Simulation summary

[rev-vdW-DF2//r2SCAN+rVV10] amorphous Si3N4 surface with 4.3 NH2 nm⁻² and 4.3 NH nm⁻², inhibitor layer of isopropanol (bound by iPrOH → C3H7O* + H*, opening a bond of the surface), 1.16 nm² supercell (remark: r2SCAN+rVV10 missed its lab check on layers' densities and losses; one more molecule would fit; one patch of a glass that a learned potential made; sensitive to the site; the slab has a lower form; this layer may not form): areal density at saturation (limit: no sites left, or further molecules bound more than 0.8 eV less strongly than the first) = 1.7 molecules per nm²
[HSE06 on r2SCAN geometries] non-crystalline InGaZnO4, In atom (bonded to 6 O at 2.09 to 2.25 Å), no defects, quench #3 (remark: such values missed their lab check, which had only other elements; a learned potential made the glass): ¹¹⁵In NMR quadrupolar coupling parameter C_Q = 231 MHz
[r2SCAN+rVV10] rearranged form of bare monoclinic HfO2(001), after replacing 5.7 O per nm² by S, 1.05 nm² surface cell (remark: a rebuilt layer, which a real surface needn't reach): change in vacuum level on surface modification, aligned to the potential in the slab interior = 0.88 eV
[LC-ωPBE-D3(BJ)/SMD//B3LYP-D4] aqueous cleavage of the Si-O bond of Si(OH)3-OAs(OH)2 (a cluster model of arsenic-doped oxide) by water (helped by H3PO4), plus 3 explicit H2O, etchant conc. 1 M, proceeding associatively (remark: this method missed its lab check): reactant-complex free energy at 25 °C, referenced to the free reactants = 23.7 kJ mol⁻¹, ΔG(INT1, adduct) at 25 °C relative to separated reactants = 56.1 kJ mol⁻¹, Gibbs free energy of the second transition state (H transfer) relative to the separated reactants at 25 °C = 68.0 kJ mol⁻¹, relative free energy at 25 °C of the adduct formed as the second intermediate, with the sum of the isolated reactants set to zero = 69.5 kJ mol⁻¹, free energy of TS3 with respect to the isolated reactants at 25 °C for Si–O bond cleavage with 2 hydrogen transfers = 71.5 kJ mol⁻¹, Gibbs free energy change from the separated reactants to the product complex at 25 °C = 22.1 kJ mol⁻¹
[rev-vdW-DF2] CHCCHCHCHC adsorbed on Pt(111): closest C(ads)–Pt(surf) contact = 2.02 Å, longest C–C bond in the adsorbed species = 1.41 Å
[optB88-vdW//PBE0-D3(BJ)] the gas-phase reaction Al(N(CH3)2)3 → Al(N(CH3)2)2 + N(CH3)2 (remark: not checked against measurements): molar reaction enthalpy at 298 K = 361.0 kJ mol⁻¹
[r²SCAN] bcc W(110)/bcc W(110) contact with an hcp Ti(0001) interlayer (7 atomic planes), bottom-up layer order, 15:14:15 surface-cell ratio, up to 1.3% applied strain, close-packed rows parallel (remark: this method missed its lab check; an idealized interface): adhesion energy per unit area between the Ti and the upper W = 5.11 J/m2
[r2SCAN+rVV10//rev-vdW-DF2] iridium(III) bromide (IrBr3) [C2/m, no. 12] (remark: has imaginary modes; on a k-mesh that can miss the band edges): calculated band gap Eg = 1.7 eV
[HSE06 on r2SCAN geometries] silicon carbide (SiC) [P63mc, no. 186], substitutional N on the C site at the C-core 30° Shockley partial in the basal plane, 4H polytype, Burgers vector 1/3⟨1-100⟩, line along ⟨11-20⟩, glide plane (0001), core structure: glide set, with its core atoms paired along the line, one defect per 12.3 Å of line (remark: the same calculation in r2SCAN missed its lab check in Si): binding energy to the dislocation (positive = attractive) for a mid-gap Fermi level, charge state 0 at the core and +1 in the bulk = 1.34 eV, defect–dislocation binding energy for q = +1, positive for attraction = 0.43 eV
[r²SCAN] a C dangling bond (backed by three Si) near the interface of SiO2 on the polar faces of 4H-SiC, 0.8 Å into the 4H-SiC from interface 2, the C face, (000-1), of 4H-SiC against SiO2, total charge -1, reaction: C-H + H in a bond of the channel → bare C + H2 (remark: one path at one site in one model; the bonds that change differ from those named; an end point may not be fully relaxed; a higher saddle may be missing; more than one step, with one saddle converged; the same calculation in HSE06 missed its lab check): energy of the transition state relative to the neutral dangling bond alone, H2 in the gas and an electron at the conduction edge of 4H-SiC = 1.72 eV
[PBEsol ΔSCF on r2SCAN+rVV10 geometries] bare NiAl(110), Ga atom (in C4H10Ga; bonded to 2 C, and to 2 Ni and Al of the surface) of reacted GaEt3 (split into C4H10Ga (on Al and Ni) and C2H5 (on Al and Ni)), coverage 1.08 per nm² (remark: not checked against measurements; other products may be lower): core-level Ga 2p3/2 binding-energy shift (relative to Ga bonded to 3 C in gaseous GaEt3, after adding the adsorbate-free surface's work function) = -1.82 eV
[scalar-relativistic PBE0] free pair of neutral phosphorus and bismuth atoms, lowest state found, referenced to the free atoms (remark: not checked against measurements): energy relative to the separated atoms at R = 0.3 Å = 7381.9 eV, energy relative to the separated atoms at R = 0.35 Å = 4997.4 eV, energy relative to the separated atoms at R = 0.4 Å = 3492.5 eV, energy relative to the separated atoms at R = 0.45 Å = 2495.6 eV, energy relative to the separated atoms at R = 0.5 Å = 1825.8 eV, energy relative to the separated atoms at R = 0.6 Å = 1043.4 eV
[rev-vdW-DF2] CH3CHC adsorbate on Ir(211) (remark: this method missed its lab check): ΔE_form (ref. CH4(g) and H2(g)) = 1.75 eV
[HSE06 on r2SCAN geometries] gallium nitride (GaN) [P63mc, no. 186], shear displacement of 1/3[1-100] across the (0001) slip plane, glide set (remark: not checked against measurements): unstable stacking energy, atoms relaxed only perpendicular to the fault plane = 1946 mJ/m², generalized stacking fault energy (GSFE) at the end of the slip path, relaxed only normal to the fault plane = 71.1 mJ/m²
[optB88-vdW//rev-vdW-DF2] NbBr2* + H* → NbBr* + HBr* on Si-terminated NbSi2(10-12) (remark: this method puts whole depositions too far uphill; the surface itself rearranges): ΔE_rxn (species adsorbed separately) = 1.71 eV
[r²SCAN] Ga-substituted 4H-SiC (P63mc, 2.78% of C atoms replaced, dopant density 1.3×10²¹ cm⁻³), periodic array of neutral dopants, site beside 4 Si (hexagonal), at the undoped r2SCAN lattice, site symmetry 3m (remark: not checked against measurements; another form is close in energy, and other methods may prefer it): average bond length around Ga = 2.159 Å, shortest bond length around Ga = 2.148 Å, longest Ga nearest-neighbor bond length = 2.162 Å, off-centre displacement of gallium = 0.04 Å, total magnetization per dopant atom = 0.76 μ_B, average nearest-neighbor distance of the replaced atom in the undoped crystal = 1.886 Å